{"formula": "V_O–N complex near the a-SiO2/a-InGaZnO4 interface, model 2", "case": "0.5 Å from interface 2 on the amorphous SiO2 side", "xc": "HSE06 hybrid DFT", "remark": "one site in one model; a metastable level; includes a wider rearrangement of the stack; this method missed its lab check", "(+2/+1) charge transition level above the VBM of amorphous InGaZnO4 [eV]": 2.27}